Calculated properties

Within DFT (PBEsol), BiAsSe2 (R-3m, #166) is found to have a net spin moment of 0.00 μ_B/atom.

alpha-Zr (P63/mmc) was studied in r2SCAN meta-GGA, where its modulus of elasticity in shear equals 41 GPa and its elastic modulus (E) equals 108 GPa. In experiments on it, the shear modulus is 34.1 GPa (298 K) and the Young's modulus is 99.284 GPa.

zircon-type ScPO4 (I41/amd, #141) (temperature: 300) was studied in r2SCAN meta-GGA, where its LTC in the direction of easiest heat flow at 300 K from the phonon Boltzmann equation at the r2SCAN level equals 22.03 W/mK, its κL (avg., isotopically pure, 300 K, r2SCAN-BTE) equals 16.91 W/mK, its four-phonon scattering fraction for heat-carrying modes at 300 K from the Boltzmann transport equation with r2SCAN equals 7.0 %, its thermal-conductivity-weighted median phonon mean free path at 300 K from r2SCAN BTE calculations equals 28.9 nm, its lattice thermal conductivity along the a axis at 300 K from the Boltzmann transport equation with r2SCAN equals 14.31 W/mK and its BTE-calculated b-direction phonon thermal conductivity κph at 300 K in r2SCAN equals 14.31 W/mK.

Within r2SCAN meta-GGA, Sc5As4Se (I4/m, #87) (spin-orbit: if heavy) is found to have a r2SCAN resistivity of a square wire of width 8 nm at 300 K, including any spin-orbit correction of 34.6 uOhm cm.

Cs2HfTaON3 (Pbca) (temperature: 300) was studied in Boltzmann equation in PET-MAD, on a structure that the potential relaxed and DFT didn't, where its coherence (tunnelling) conductivity normalised to total κL at 300 K (BTE, MLIP force constants) equals 57.78 %, its relative weight of the four-phonon channel in the scattering of phonons that carry heat, from MLIP-based Boltzmann transport at 300 K equals 22.1 %, its phonon mean free path at 50% cumulative lattice thermal conductivity at 300 K (BTE, machine-learning potential) equals 1.7 nm, its a-axis lattice thermal conductivity at 300 K (BTE, machine-learned potential) equals 0.96 W/mK, its b-axis lattice thermal conductivity at 300 K (machine-learned interatomic potential, phonon BTE) equals 1.08 W/mK and its lattice contribution to the c-axis thermal conductivity at 300 K from Boltzmann transport theory with a machine learning potential (MLP) equals 1.11 W/mK.

A (01-15) slab of PtAu4 (R-3m, #166) was studied in r2SCAN meta-GGA, where its work function equals 5.31 eV.

A (11-20) slab of WMoSeS3 (P3m1, #156) was studied in r²SCAN+rVV10, where its surface formation energy equals 2.08 J/m2.

Within r²SCAN+rVV10, InGaP2 (Pmc21, #26) is found to have a modulus of elasticity in shear of 43 GPa and an elastic modulus (E) of 109 GPa.

Within DFT (PBEsol), Sc2HfTaOs4 (P4/mmm, #123) is found to have an electrical resistivity of a square nanowire 8 nm wide at 300 K (with SOC) of 23.9 uOhm cm.

Within HSE06 hybrid DFT, HoNbO3 (Ima2) (remark: 4f levels left out) is found to have a computed band gap of 2.19 eV.

TiTaO4 (I41md, #109) was studied in r²SCAN+U, where its average volume per atom equals 11.4 Å³/atom.

Within DFT (PBEsol), CaNbPd6 (Fm-3m, #225) is found to have a modulus of elasticity in shear of 86 GPa and an elastic modulus (E) of 222 GPa.

SrGe3Si4 (R-3m, #166) was studied in r²SCAN, with independent particles, where its optical constant k of the film at 365 nm equals 2.36 and its index of refraction of the film at 365 nm equals 4.29.

Within r2SCAN meta-GGA, the (112) surface of Pd2AgHg (I4/mmm) is found to have a surface formation energy of 1.10 J/m2.

Within r²SCAN+U, AgCu3O4 (P42/m) is found to have a B0 of 162 GPa.

Within r²SCAN+rVV10, Pt3HfS8 (P-3m1, #164) is found to have an E_form of -0.71 eV per atom.

Within DFT (PBEsol), MgHf3B4C2 (R-3m, #166) is found to have an e-ph-limited resistivity at 300 K, minimised over current direction of 16.59 uOhm cm, a ratio of the largest to the smallest principal resistivity of 1.07, a resistivity due to phonon scattering at 77 K, calculated with Ziman's formula of 1.40 uOhm cm, a relative temperature coefficient of the electron-phonon resistivity, d(ln ρ)/dT, at 300 K of 0.503 % per K, a Drude transport lifetime τtr at T = 300 K of 21.3 fs and a plasma frequency (PBEsol) of 3.64 eV.

Within r2SCAN meta-GGA, Sc7Ge2N10 (P-3m1, #164) is found to have a net spin moment of 0.00 μ_B/atom.

Si5N6 (P21/m, #11) was studied in r2SCAN meta-GGA, where its E_form equals -1.01 eV per atom.

Within r²SCAN+rVV10, a (001) slab of Ag3TaS4 (I-42m, #121) is found to have a surface formation energy of 0.31 J/m2.

LiNiCr(PO4)2 (Pc, #7) was studied in r²SCAN+U, where its modulus of elasticity in shear equals 67 GPa and its elastic modulus (E) equals 165 GPa.

Within r²SCAN+U, CsCuO (P21/c, #14) is found to have a theoretical density of 4.84 g/cm3 and an energy relative to competing phases of 15 meV per atom.

BaMgSn2Te2O12 (P312, #149) was studied in r2SCAN meta-GGA, where its theoretical density equals 5.70 g/cm3, its energy relative to competing phases equals 35 meV per atom and its energy of cohesion equals 4.56 eV per atom.

FeCo3Ga4 (P4/mmm) was studied in r2SCAN meta-GGA, where its average volume per atom equals 11.9 Å³/atom.